Computed values

Task: estimate the r²SCAN+SOC result for the (100) surface of LaPdGeN (space group P4/nmm) (5.9 Å film).
Answer: surface energy 1.18 J/m²